crystal	functional	remark	segregation energy referenced to the identical defect in bulk TaN (negative values favor segregation) [eV]
interstitial H atom diffusing along the (10-11) twin boundary of WC-prototype TaN	DFT (PBEsol)	not checked against measurements	-1.19